First-principles data

formula  system  functional  Bader charge of Al (ground state) [e]  change in the Bader charge of Al (from the perfect crystal) [e]
AlN (aluminum nitride)  pair made of a substitutional O impurity at the N site and a substitutional Zn impurity at the Al site, charge 0, atom: Al with 1 O at 1.87 Å and 3 N at 1.87 to 1.88 Å, 1.9 Å from the defect  r2SCAN  2.43  0.02